At the r²SCAN+rVV10 level, InGeSiP (No. 26) shows a low-frequency dielectric constant of 13.4.
According to r²SCANh, GeWO5 (No. 2) has a low-frequency dielectric constant of 17.1.